DFT results

Formula	Theory	Remark	log10 k_fwd (s⁻¹) at 200 °C	log10 k_fwd (s⁻¹) at 300 °C	log10 k_fwd (s⁻¹) at 400 °C	log₁₀(k_−1/s⁻¹), reverse step, per site with θ = 1 for each reacting adsorbate, T = 300 °C
surface reaction Mo(CH₃)F₄_ads → MoF₄_ads + CH₃_ads over Mo(110)	harmonic transition-state theory on rev-vdW-DF2	this method missed its lab check on barriers	6.6	7.8	8.6	-0.1